| Compound | Space group | Case | Method | Result |
|---|---|---|---|---|
| VMgO3 | #63 | Mg 2p core level, reference: magnesium, in space group 194 | r²SCAN | E_B measured from E_VBM 50.01 eV; binding energy shift ΔE_B 0.51 eV; initial-state shift -1.71 eV; final-state relaxation component of ΔBE 2.23 eV |
| Zn4B6O12S | #217 | O 1s core level, reference: IrO2, in space group 136 | r²SCAN | E_B measured from E_VBM 529.43 eV; binding energy shift ΔE_B -0.57 eV; initial-state shift -3.29 eV; final-state relaxation component of ΔBE 2.72 eV |
| α-SrSiO3 | C2/c | O 1s core level | HSE06 | E_B measured from E_VBM 527.29 eV |
| Al2NiO4 | #74 | O 1s core level | r2SCAN+U | E_B measured from E_VBM 529.51 eV |